Compound	Symmetry	Case	Functional	Remark	Result
COOH adsorbed on Ru(10-15) precovered with 2.2 tmm per nm²	-	1.35 nm² cell, tmm: trimethylenemethane	optB88-vdW//rev-vdW-DF2	the same calculation in rev-vdW-DF2 missed its lab check on clean surfaces; the layer rearranges into a lower form than its reference; the search may have missed a lower arrangement of the layer	formation energy w.r.t. H2O(g) + CH4(g) + H2(g) 0.77 eV; change in adsorption energy relative to the clean surface (positive = weaker binding) 0.07 eV
non-crystalline In–Ga–Zn oxide with [In]:[Ga]:[Zn] = 4:1:1	-	H atom (neighbours In at 1.82 Å (which has 4 O), In at 1.82 Å (2 O); nearest O at 2.45 and 2.66 Å) at an O vacancy holding one H (charge -1; as H on metal; the missing O was bonded to 3 In; nearest metals In at 1.4 Å, In at 2.2 Å, In at 2.6 Å, In at 3.6 Å and Ga at 3.8 Å)	HSE06 on r2SCAN geometries	such values missed their lab check, which had only other elements; a learned potential made the glass; metals trap two of the electrons, and in HSE06 such forms are almost never as stable as charge +1; includes a lasting rearrangement of the glass	²H quadrupole coupling C_Q (eQV_zz/h) 0.083 MHz; quadrupole asymmetry parameter η 0.17
freestanding (111)-oriented nonpolar Pbcn Hf0.5Zr0.5O2 thin film with a thickness of 5 cation layers	-	uncapped, strained -1.5% along both in-plane axes, Hf and Zr each occupying every other cation plane, face indexed on a 4.9 × 5.7 × 5.2 Å lattice	LDA on r2SCAN+rVV10 geometries	not checked against measurements; it may have no barrier to the lower form; only metastable	γ_surf (mean of both faces, relative to the equally strained crystal) 1.46 J m⁻²; energy with respect to strain-free monoclinic bulk (P21/c) 617.6 meV per cation; electron potential energy in vacuum outside the positive polar surface minus that outside the negative one 0.09 eV
tungstenite (tungsten disulfide)	P63/mmc	H–vacancy complex (H_{i}–V_{W}), 2H polytype, at the measured lattice, charge -2, Cs symmetry, local vibrational mode: the 3rd highest of 3, a bend or wag of H across its bond to S	r²SCAN	-	harmonic vibrational frequency 689 cm-1; wavenumber ν̃ in the harmonic approximation for ²H on the defect's H site 501 cm-1; harmonic frequency with ³⁴S substituted for ³²S at a site 1.35 Å from the defect's H 688 cm-1
ferroelectric LiTaO3	R3c	Bi on Ta's site	r2SCAN with HSE06 band edges	-	no-phonon line energy for hole trapping by the defect in charge state -2 2.79 eV; reorganization energy for hole capture by the q = -2 defect 0.87 eV; mean phonon energy of the q → q + 1 hole-capture transition with q = -2 80 meV; lower-bound Huang-Rhys factor for capture of a hole by the defect with charge -2 10.9; classical hole capture barrier from the configuration coordinate diagram (initial charge -2) 1.06 eV; photoluminescence linewidth at 300 K for recombination of a valence-band hole with the defect in charge state -2 0.65 eV
Si2N2O (disilicon dinitride oxide)	-	recoil event initiated on the oxygen sublattice, sinoite-type, c < b < a setting, 2-coordinated by Si, 200-atom cell, T = 0 K, PKA direction ~3° from [100], 18° from the closest bond direction, passing 0.5 Å from the Si atom 1.6 Å ahead, one run, E_PKA = 35.7 eV	PBEsol on r2SCAN geometries	not checked against measurements	stored defect energy after relaxation 7.89 eV
wurtzite AlN	P63mc	Zn on Al's site next to interstitial H, net spin 0 μB at charge 0 and 1 μB at charge -1, in a metastable form at charge 0	HSE06	one charge is never the lowest (negative U); such energies were too low in their lab check	vertical absorption energy for exciting an electron from the defect at charge -1 to the conduction band 4.57 eV; Eem^vert (h⁺ capture, initial q = -1) 1.02 eV
amorphous InGaZnO4 (cooled at 3 K/ps)	-	Ga atom (neighbours O at 1.81, 1.84, 1.85 and 1.91 Å; nearest metal In at 3.10 Å; 2.43 Å from the defect) at interstitial H (charge +1; as a hydroxyl; nearest metals Ga at 2.4 Å, Zn at 2.5 Å, In at 2.9 Å, Zn at 3.0 Å and Ga at 3.3 Å)	r²SCAN	such values missed their lab check; a learned potential made the glass; the sign means little, as η is near 1	C_Q(⁷¹Ga) -16.3 MHz; quadrupole asymmetry parameter η 0.92